1. TlCuS (P4/nmm), freestanding sheet, number of layers: 1: LDA electron affinity (EA) 2.96 eV
2. scotlandite (lead sulfite), (010) surface, 10.6 Å slab: HSE06@PBE electron affinity (EA) 2.73 eV
3. MgCd4O5(100) (I-4), 11.8 Å slab: HSE06 electron affinity (EA) 5.42 eV
4. WMo4S4Se6, freestanding sheet: WC (remark: doubtful) electron affinity (EA) 4.19 eV
5. KNaPH(11-20) (P3m1), 12.4 Å slab: r2SCAN electron affinity (EA) 1.44 eV
6. KNO2 (P21/c), (010) surface, 4.8 Å film: PBEsol electron affinity (EA) 2.58 eV
7. Ca2GaGeAs(010) (P2_1/m), 4.1 Å slab: r2SCAN electron affinity (EA) 2.14 eV
8. Hg3STe2(100) (I-4m2), 8.9 Å slab: N12-SX electron affinity (EA) 4.17 eV
9. CdHg2SSe2(100) (Cmc2_1), 19.2 Å slab: HSE06 electron affinity (EA) 4.89 eV
10. NiO2 (nickel dioxide) (P6_3mc), freestanding sheet, 2 ML: rev-vdW-DF2 electron affinity (EA) 7.28 eV
11. InGa3N2As2(11-20) (P3m1), 9.1 Å slab: PBEsol electron affinity (EA) 4.48 eV
12. VPt3S3Se5 (Cm), sheet, 2 layers: r2SCAN (remark: doubtful) electron affinity (EA) 5.22 eV
13. MgCN2 (R-3m), (10-10) surface, 4.7 Å film: r2SCAN electron affinity (EA) 3.44 eV
14. CsTlCu2Cl4(010) (I222), 11.9 Å slab: HSE06 electron affinity (EA) 2.37 eV
15. CsLaTe2 (R3m), (11-20) surface, 7.0 Å film: PBEsol+D3(BJ) electron affinity (EA) 2.50 eV
16. Na2AgCl3(110) (I4/mmm), 11.1 Å slab: AM05 electron affinity (EA) 2.68 eV
17. NaIBr2 (P63/mmc), (11-20) surface, 4.6 Å film: r2SCAN electron affinity (EA) 4.54 eV
18. ZnBr2, sheet: HISS electron affinity (EA) 2.88 eV
19. Ga3B2NP4(11-20) (R3m), 3.4 Å slab: r2SCAN electron affinity (EA) 3.78 eV
20. TlPtAsO6(11-20) (P312), 10.2 Å slab: PBEsol electron affinity (EA) 6.70 eV
21. Sr3SeTe2 (Immm), (010) surface, 13.0 Å film: PBEsol electron affinity (EA) 2.71 eV
22. Ga5As4Sb (I-4m2), (100) surface, 8.1 Å film: LDA electron affinity (EA) 4.09 eV
23. BeCdZnTe3(11-20) (P3m1), 4.3 Å slab: r2SCAN electron affinity (EA) 2.94 eV
24. Cs2KRhCl6(110) (Fm-3m), 7.4 Å slab: HISS+SOC electron affinity (EA) 2.90 eV
25. MgGeO3 (P21/m), sheet, 1 layer: HSE06+D3 electron affinity (EA) 3.39 eV
26. Ba4CaTe5 (R-3m), (11-20) surface, 4.8 Å film: HSE06 electron affinity (EA) 1.82 eV
27. In2Al3P5(100) (C2), 17.8 Å slab: TASK electron affinity (EA) 3.10 eV
28. YHOSe(010) (P2_1/m), 13.8 Å slab: r²SCAN+D3(BJ) electron affinity (EA) 2.23 eV
29. NiBi2F8, Hf(Bi) in a sheet, 1 out of 6: HISS (remark: not the ground state) electron affinity (EA) 3.53 eV
30. GaAl2N3 (C2/m), (100) surface, 12.3 Å film: HSEsol electron affinity (EA) 2.21 eV
31. Ag2GaBO4(100) (I-4), 9.7 Å slab: r2SCAN electron affinity (EA) 4.45 eV
32. Ge6SnTe8 (R-3), freestanding sheet, number of layers: 1: rev-vdW-DF2 electron affinity (EA) 5.14 eV